Formula  Space group  Functional  Total DOS at the Fermi energy calculated with SOC [per eV per atom]
La5In4Sn  P4/mmm  r2SCAN  0.70
Fe2Sb  P4/nmm  r2SCAN  0.40